Computed values

Formula  Symmetry  Theory  σ_abs/V for a small spherical nanoparticle in water at λ = 400–700 nm [μm²/μm³]  σ_abs/V for a small spherical nanoparticle in water at λ = 700–1350 nm [μm²/μm³]
N2TiW  P4/mmm  DFT (r2SCAN)  22  1.0
Cu6Ge2Y  P4/mmm  DFT (r2SCAN)  21  5.5
NbNi4Rh  F-43m  DFT (r2SCAN)  9.3  3.0
Ag4IrMg5  P4/mmm  DFT (r2SCAN)  17  3.3
Sc2MgPt4Zn  R-3m  DFT (r2SCAN)  32  2.5
FeIr4V5  P4/mmm  DFT (r2SCAN)  7.7  4.1
Ir3VW  P-1  DFT (r2SCAN)  8.0  3.1
AuGe2Zr  P4/nmm  DFT (r2SCAN)  12  3.9
cubic perovskite BaBiO3  -  DFT (r2SCAN)  4.3  41
AgSbSeS  P4/mmm  DFT (r2SCAN)  23  4.9
AlLuNi  P-62m  DFT (r2SCAN)  15  7.0
GeHfSi  Cmcm  DFT (r2SCAN)  9.6  4.1
YAuZn3  P21/m  DFT (r2SCAN)  17  3.8
Ca2LaCu4Ga2  C2/m  DFT (r2SCAN)  28  5.0
LuPd3  Pm-3m  DFT (r2SCAN)  7.7  8.0
Ag4Au3Sn  Immm  DFT (r2SCAN)  26  2.2